Compound	System	Theory	Remark	Reaction energy ΔE, separated reactants → product, at the most favorable site found [eV]
unpassivated Ir(111) surface	reaction SiMe3(NMe2) → SiMe3* + NMe2* (dissociative adsorption), 1.02 nm² simulation cell	rev-vdW-DF2//r2SCAN+rVV10	not checked against measurements	-1.43